- combined attack of HF(aq) and H<sub>3</sub>O⁺(aq) that cleaves the Si–N bond in silicon nitride modeled as the cluster Si(NH<sub>2</sub>)<sub>3</sub>-NHSiH<sub>3</sub>, 3 further explicit waters, etchant at 1 mol/L, its parts already together, associative path: ωB97M-V/SMD//B3LYP-D4 (remark: this method missed its lab check; probably overstates the barrier, as another protonated group would leave first; another path, with a much lower barrier, may be taken instead; ωB97M-V's Si-N barriers are far below those from measured etch rates) Gibbs energy barrier at 25 °C (largest rise from the reactants or any minimum reached first) 55.9 kJ/mol, log10 of the Eyring rate per bond in s⁻¹ (25 °C, 1 mol/L of preassociated etchant) 3.0